Computed values

w-AlN, (0001) film at -3% biaxial strain, uniform polarization reversal through the layered hexagonal structure | r2SCAN+rVV10 | spontaneous polarisation along c, taken as half the switched charge: 149.8 μC cm⁻² | mean distance moved by the anions relative to the cations: 1.277 Å | effective charge per anion over the polarization reversal path: -2.90 e
wurtzite Al₀.₇₅Sc₀.₂₅N containing 50 at.% gallium relative to total cations, stress-free, one quasi-random Ga24Sc12Al12N48 cell, uniform polarization reversal through the layered hexagonal structure | LDA | spontaneous polarisation along c, taken as half the switched charge: 122.9 μC cm⁻²
wurtzite Al₀.₆₇Sc₀.₃₃N containing 8.33 at.% yttrium relative to total cations, stress-free, one quasi-random Al28Sc16Y4N48 cell, uniform polarization reversal through the layered hexagonal structure | r2SCAN+rVV10 | spontaneous polarisation along c, taken as half the switched charge: 101.2 μC cm⁻² | mean distance moved by the anions relative to the cations: 1.003 Å | effective charge per anion over the polarization reversal path: -3.03 e
wurtzite GaN containing 16.7 at.% scandium relative to total cations, (0001) film at +2% biaxial strain, one quasi-random Ga40Sc8N48 cell, uniform polarization reversal through the layered hexagonal structure | r2SCAN+rVV10 | spontaneous polarisation along c, taken as half the switched charge: 117.4 μC cm⁻² | mean distance moved by the anions relative to the cations: 1.153 Å | effective charge per anion over the polarization reversal path: -3.07 e
wurtzite AlN with Sc on 41.7% of the cation sites, (0001) film at -3% biaxial strain, one quasi-random Al28Sc20N48 cell, uniform polarization reversal through the layered hexagonal structure | GGA-PBEsol | spontaneous polarisation along c, taken as half the switched charge: 121.3 μC cm⁻²
wurtzite GaN containing 16.7 at.% gadolinium relative to total cations, (0001) film at +2% biaxial strain, one quasi-random Ga40Gd8N48 cell, uniform polarization reversal through the layered hexagonal structure | r2SCAN+rVV10 | spontaneous polarisation along c, taken as half the switched charge: 112.1 μC cm⁻² | mean distance moved by the anions relative to the cations: 1.156 Å | effective charge per anion over the polarization reversal path: -3.06 e
wurtzite GaN containing 33.3 at.% scandium relative to total cations, (0001) film at +3% biaxial strain, one quasi-random Ga32Sc16N48 cell, uniform polarization reversal through the layered hexagonal structure | GGA-PBEsol | spontaneous polarisation along c, taken as half the switched charge: 99.4 μC cm⁻²
wurtzite Al₀.₆₇Sc₀.₃₃N containing 12.5 at.% boron relative to total cations, stress-free, one quasi-random Al26Sc16B6N48 cell, uniform polarization reversal through the layered hexagonal structure | r²SCAN | spontaneous polarisation along c, taken as half the switched charge: 101.0 μC cm⁻²
wurtzite GaN with Sc on 20.8% of the cation sites, stress-free, one quasi-random Ga38Sc10N48 cell, uniform polarization reversal through the layered hexagonal structure | GGA-PBEsol | spontaneous polarisation along c, taken as half the switched charge: 123.9 μC cm⁻²
wurtzite Al₀.₇₅Sc₀.₂₅N containing 8.33 at.% boron relative to total cations, (0001) film at -2% biaxial strain, one quasi-random Al32Sc12B4N48 cell, uniform polarization reversal through the layered hexagonal structure | LDA | spontaneous polarisation along c, taken as half the switched charge: 131.8 μC cm⁻²
AlN (wurtzite), O content 6.25% of anion sites, compensating cation vacancies 2.08% of cation sites, stress-free, Al47N45O3 cell, uniform polarization reversal through the layered hexagonal structure | r2SCAN+rVV10 | spontaneous polarisation along c, taken as half the switched charge: 130.8 μC cm⁻² | mean distance moved by the anions relative to the cations: 1.168 Å | effective charge per anion over the polarization reversal path: -2.89 e
wurtzite Al₀.₈₃Sc₀.₁₇N containing 4.17 at.% yttrium relative to total cations, stress-free, one quasi-random Al38Sc8Y2N48 cell, uniform polarization reversal through the layered hexagonal structure | r2SCAN+rVV10 | spontaneous polarisation along c, taken as half the switched charge: 120.5 μC cm⁻² | mean distance moved by the anions relative to the cations: 1.131 Å | effective charge per anion over the polarization reversal path: -2.98 e
wurtzite Al₀.₆₇Sc₀.₃₃N containing 12.5 at.% yttrium relative to total cations, stress-free, one quasi-random Al26Sc16Y6N48 cell, uniform polarization reversal through the layered hexagonal structure | r²SCAN | spontaneous polarisation along c, taken as half the switched charge: 95.9 μC cm⁻²
wurtzite AlN containing 8.33 at.% gadolinium relative to total cations, (0001) film at -1% biaxial strain, one quasi-random Al44Gd4N48 cell, uniform polarization reversal through the layered hexagonal structure | r2SCAN+rVV10 | spontaneous polarisation along c, taken as half the switched charge: 132.3 μC cm⁻² | mean distance moved by the anions relative to the cations: 1.209 Å | effective charge per anion over the polarization reversal path: -2.95 e
wurtzite Al₀.₇₅Sc₀.₂₅N containing 16.7 at.% gallium relative to total cations, (0001) film at 0% biaxial strain, one quasi-random Al28Sc12Ga8N48 cell, uniform polarization reversal through the layered hexagonal structure | GGA-PBEsol | spontaneous polarisation along c, taken as half the switched charge: 118.4 μC cm⁻²
wurtzite GaN containing 16.7 at.% yttrium relative to total cations, (0001) film at -3% biaxial strain, one quasi-random Ga40Y8N48 cell, uniform polarization reversal through the layered hexagonal structure | r2SCAN+rVV10 | spontaneous polarisation along c, taken as half the switched charge: 135.1 μC cm⁻² | mean distance moved by the anions relative to the cations: 1.382 Å | effective charge per anion over the polarization reversal path: -2.88 e
magnesium-doped wurtzite ZnO (50% of cation sites) with dopants only in alternate basal planes, stress-free, Zn24Mg24O48 cell, uniform polarization reversal through the layered hexagonal structure | LDA | spontaneous polarisation along c, taken as half the switched charge: 81.1 μC cm⁻²
wurtzite Al0.67Sc0.33N with B on 16.7% of the cation sites, (0001) film at +2% biaxial strain, one quasi-random Al24Sc16B8N48 cell, uniform polarization reversal through the layered hexagonal structure | r²SCAN | spontaneous polarisation along c, taken as half the switched charge: 89.8 μC cm⁻²
wurtzite Al₀.₆₇Sc₀.₃₃N containing 8.33 at.% gallium relative to total cations, (0001) film at +3% biaxial strain, one quasi-random Al28Sc16Ga4N48 cell, uniform polarization reversal through the layered hexagonal structure | r2SCAN+rVV10 | spontaneous polarisation along c, taken as half the switched charge: 88.0 μC cm⁻² | mean distance moved by the anions relative to the cations: 0.821 Å | effective charge per anion over the polarization reversal path: -3.15 e
wurtzite ZnO containing 33.3 at.% magnesium relative to total cations, (0001) film at -3% biaxial strain, one quasi-random Zn32Mg16O48 cell, uniform polarization reversal through the layered hexagonal structure | r²SCAN | spontaneous polarisation along c, taken as half the switched charge: 95.3 μC cm⁻²
wurtzite GaN with Sc on 50% of the cation sites, with the dopants filling whole columns along c, stress-free, Ga24Sc24N48 cell, uniform polarization reversal through the layered hexagonal structure | r2SCAN+rVV10 | spontaneous polarisation along c, taken as half the switched charge: 103.1 μC cm⁻² | mean distance moved by the anions relative to the cations: 1.059 Å | effective charge per anion over the polarization reversal path: -3.08 e
wurtzite Al0.75Sc0.25N with Ga on 8.33% of the cation sites, (0001) film at +1% biaxial strain, one quasi-random Al32Sc12Ga4N48 cell, uniform polarization reversal through the layered hexagonal structure | r²SCAN | spontaneous polarisation along c, taken as half the switched charge: 112.5 μC cm⁻²
wurtzite AlN containing 83.3 at.% gallium relative to total cations, stress-free, one quasi-random Ga40Al8N48 cell, uniform polarization reversal through the layered hexagonal structure | r2SCAN+rVV10 | spontaneous polarisation along c, taken as half the switched charge: 134.8 μC cm⁻² | mean distance moved by the anions relative to the cations: 1.264 Å | effective charge per anion over the polarization reversal path: -2.97 e
wurtzite AlN containing 8.33 at.% boron relative to total cations, (0001) film at +3% biaxial strain, one quasi-random Al44B4N48 cell, uniform polarization reversal through the layered hexagonal structure | r2SCAN+rVV10 | spontaneous polarisation along c, taken as half the switched charge: 125.1 μC cm⁻² | mean distance moved by the anions relative to the cations: 1.065 Å | effective charge per anion over the polarization reversal path: -3.04 e